Q: What does LDA give for Bi4MoWO12 in Cm (remark: doubtful: it includes the strain energy of another functional's geometry)?
A: The excess enthalpy over a mechanical mixture of C2/m Bi2WO6 and C2/m Bi2MoO6 is -0.262 meV atom⁻¹.